Be3Cd2Zn2S7 (R3m, No. 160); DFT (PBEsol); average volume per atom 18.4 Å3/atom
RbNa2BiBr6 (R3, No. 146); DFT (PBEsol); effective mass of electrons 1.17 m0
Ca2YS3 (P-3m1, No. 164); DFT (PBEsol); stiffness matrix element C33 122.8 GPa; stiffness matrix element C44 62.57 GPa; ħω_p (directional average) 3.512 eV; unscreened plasma energy in the basal plane 4.118 eV; Drude ħω_p (c-axis component) 1.758 eV; ρ_0λ averaged over transport directions 27.63 10⁻¹⁶ Ω m²
ZnSnO3 (zinc tin trioxide) (C2/m, No. 12); mBEEF (remark: doubtful: it includes the strain energy of another functional's geometry); formation energy from the elements -1.72 eV/atom
ScTaO4 (scandium orthotantalate) (Cmmm, No. 65); WC; hole effective mass (harmonic mean over directions) 2.097 m0
SbF3 (Swarts reagent) (Ama2, No. 40), at 0.5 gigapascals; rVV10 (remark: without LO-TO splitting); highest Γ-point phonon frequency 519 cm-1
Ni2AuSn2 (P3m1, No. 156); DFT (PBEsol); stiffness matrix element C33 236.5 GPa; stiffness matrix element C44 40.03 GPa; Poisson's ratio ν_H in the Hill approximation 0.353; polycrystalline P-wave velocity 4.186 km s⁻¹; polycrystalline transverse sound velocity 1.994 km s⁻¹; Debye temperature from elastic wave velocities 261.4 K
Rb3CuI2 (Immm, No. 71), +1.5% (001) biaxial strain, out-of-plane dimension fixed; DD-RSH-CAM; computed E_gap 3.68 eV